Crystal, Space group, Method, Result, measured
ScSi2, Cmcm, r2SCAN meta-GGA, density 3.328 g/cm³; mean distance to the nearest neighbour 2.572 Å; lattice constant a 3.748 Å; lattice constant b 14.69 Å; lattice constant c 3.666 Å; mean distance from the Sc site to its 10 nearest neighbours 2.818 Å, -
tetragonal Cd₂GeSiAs₄, I4̄, r2SCAN meta-GGA, density 5.276 g/cm³; mean distance to the nearest neighbour 2.446 Å; lattice constant a 5.950 Å; lattice constant c 11.12 Å; mean distance from As to its 4 nearest neighbours 2.527 Å, -
PbMgSSe, P-4m2, r2SCAN meta-GGA, density 4.662 g/cm³; mean distance to the nearest neighbour 2.619 Å; lattice constant a 4.343 Å; lattice constant c 12.94 Å; mean distance from the Pb site to its 4 nearest neighbours 2.893 Å, -
trigonal SrMgZn₂Al₂ intermetallic, P3̄m1, r2SCAN meta-GGA, density 3.849 g/cm³; mean distance to the nearest neighbour 2.770 Å; lattice constant a 4.434 Å; lattice constant c 7.519 Å; mean distance from the Sr site to its 14 nearest neighbours 3.478 Å, -
orthorhombic Nb₃Pd intermetallic, Cmmm, r2SCAN meta-GGA, density 9.353 g/cm³; mean distance to the nearest neighbour 2.773 Å; lattice constant a 3.420 Å; lattice constant b 4.406 Å; lattice constant c 9.077 Å; shortest distance from Pd to another atom 2.767 Å, -
ilmenite-type zinc metagermanate, -, HSE06 hybrid DFT, density 6.250 g/cm³; mean distance to the nearest neighbour 1.894 Å; lattice constant a 4.962 Å; lattice constant c 13.90 Å; mean distance from Ge to its 6 nearest neighbours 1.897 Å, "a = 4.957, c = 13.86 Å (ilmenite type, high-pressure phase)"
Cd3Se2Te, I-4m2, DFT (PBEsol), density 5.716 g/cm³; mean distance to the nearest neighbour 2.675 Å; lattice constant a 4.413 Å; lattice constant c 18.58 Å; mean distance from the Cd site to its 4 nearest neighbours 2.697 Å, -
BaSrAg2SbAs, C2/m, HSE06 hybrid DFT, density 6.222 g/cm³; mean distance to the nearest neighbour 2.930 Å; lattice constant a 19.46 Å; lattice constant b 4.714 Å; lattice constant c 8.170 Å; β of the conventional cell 114.8 °, -